{"formula": "Pd2SrSi2", "sg": "I4/mmm", "xc": "r2SCAN", "bulk modulus [GPa]": 100}
{"formula": "CuCa5O6", "sg": "C2/m", "xc": "r2SCAN+U+rVV10", "maximum local magnetic moment [μB]": 0.68, "saturation magnetization [T]": 0.00, "E(lowest non-FM order) − E(FM) [meV per magnetic atom]": -1}
{"formula": "SnNi4Zr", "sg": "F-43m", "xc": "r2SCAN", "bulk modulus [GPa]": 180}
{"formula": "(010)-oriented K2CsB6O10Br surface", "sg": "Cm", "xc": "r2SCAN", "ionization potential [eV]": 6.53}
{"formula": "Co3Ni2BeGe3", "sg": "P63/mcm", "xc": "r2SCAN", "ρ [g/cm3]": 8.62, "ΔE vs. competing phases [meV atom⁻¹]": 139, "crystal binding energy relative to isolated atoms [eV atom⁻¹]": 4.39, "density of states at the Fermi energy [per eV per atom]": 0.39}
{"formula": "NaBi3Se5", "sg": "C2/m", "xc": "r2SCAN+rVV10", "total magnetic moment per atom [Bohr magnetons per atom]": 0.00}
{"formula": "CaHf3N4", "sg": "R-3m", "xc": "r2SCAN+rVV10", "total magnetic moment per atom [Bohr magnetons per atom]": 0.00}
{"formula": "AlTi6O3", "sg": "P-3m1", "xc": "r2SCAN", "formation energy [eV atom⁻¹]": -1.78}
{"formula": "(0001)-oriented OsW3C2 surface", "sg": "P-6m2", "xc": "r2SCAN", "E_surf [J/m2]": 3.09}
{"formula": "Y7Rh2Te2", "sg": "Imm2", "case": "(011) surface", "xc": "r2SCAN", "E_surf [J/m2]": 0.73}
{"formula": "Mo4Sn3PbO16", "sg": "Pm", "xc": "r2SCAN", "total magnetic moment per atom [Bohr magnetons per atom]": 0.00}
{"formula": "TiSn3O8", "sg": "P2/c", "xc": "r2SCAN+rVV10", "total magnetic moment per atom [Bohr magnetons per atom]": 0.00}
{"formula": "(100)-oriented V2Cu5NaO12 surface", "sg": "Pn-3", "xc": "r2SCAN", "E_surf [J/m2]": 0.82}
{"formula": "Pt7IrTi8Ge8", "sg": "Pm", "xc": "r2SCAN", "ρ [g/cm3]": 11.24, "ΔE vs. competing phases [meV atom⁻¹]": 117, "crystal binding energy relative to isolated atoms [eV atom⁻¹]": 5.64, "density of states at the Fermi energy [per eV per atom]": 0.41}
{"formula": "(20-1)-oriented MnMgO3 surface", "sg": "C2/m", "xc": "r2SCAN", "remark": "may be polar", "E_surf [J/m2]": 1.32}
{"formula": "Ag15Ge2P15N32", "sg": "P1", "xc": "r2SCANh", "total magnetic moment per atom [Bohr magnetons per atom]": 0.00}
{"formula": "PaLaB4C2", "sg": "R-3m", "xc": "r2SCAN", "formation energy [eV atom⁻¹]": -0.58}
{"formula": "CuPd4MgLi4", "sg": "Cmmm", "xc": "PBEsol", "bulk modulus [GPa]": 56}
{"formula": "(001)-oriented Zn3Ir3Ni2 surface", "sg": "Amm2", "xc": "r2SCAN", "H2O adsorption energy (r2SCAN) [eV]": -0.58}
{"formula": "Rh7CuGe8", "sg": "Cm", "case": "(021) surface", "xc": "r2SCAN", "remark": "on the first side of (021), next to Rh", "r²SCAN barrier height ΔE‡ for dissociating adsorbed H2 [eV]": 0.05, "adsorption energy ΔE_ads of H2 dissociated into neighboring fragments, calculated with r2SCAN [eV]": -0.22, "transition-state energy ETS for dissociative adsorption of H2 (r²SCAN) [eV]": -0.10}
{"formula": "Cu2InAlSe3S", "sg": "P1", "xc": "r2SCAN+rVV10", "ρ [g/cm3]": 5.10, "ΔE vs. competing phases [meV atom⁻¹]": 24, "crystal binding energy relative to isolated atoms [eV atom⁻¹]": 3.89}
{"formula": "MgFe2Ir4Al", "sg": "P4/mmm", "case": "neutral Fe vacancy, Fe-rich", "xc": "r2SCAN", "formation enthalpy [eV]": 2.83}
{"formula": "Ga2Co2GeSb", "sg": "R3m", "xc": "PBEsol", "G-modulus [GPa]": 35, "elastic modulus [GPa]": 96}
{"formula": "(31-1)-oriented Sc5O7 surface", "sg": "C2/m", "xc": "r2SCAN", "work function Φ [eV]": 1.36}